{"compound": "Mg2 Nb1 Rh3", "space_group": "P4/mmm", "method": "r2SCAN meta-GGA", "volume [Å³/atom]": 15.4}
{"compound": "Sr3Al8", "space_group": "Immm", "method": "r2SCAN meta-GGA", "volume [Å³/atom]": 24.9}